ZrMo2O5 (P1) by r²SCAN -> E<sub>form</sub> -2.46 eV atom⁻¹
rhombohedral Ta<sub>5</sub>W<sub>2</sub>Fe<sub>6</sub> (R-3m, no. 166) by r²SCAN -> E<sub>form</sub> -0.04 eV atom⁻¹
tetragonal Gd<sub>2</sub>Mo<sub>2</sub>O<sub>7</sub> (I4<sub>1</sub>/a, no. 88) by r2SCAN+U -> E<sub>form</sub> -2.91 eV atom⁻¹
Ag3InGeO5 (P4/nmm) by r²SCAN -> E<sub>form</sub> -0.89 eV atom⁻¹